Q: What does r2SCAN meta-GGA give for gallium(III) arsenide (space group F-43m) (in shear on (111) along [1-10], other stresses relaxed)?
A: The smallest gallium–arsenic separation at maximum stress between atoms that were neighbours at zero strain is 2.42 Å and the d_max(Ga–As) at peak stress over pairs that are neighbors at zero strain is 2.55 Å.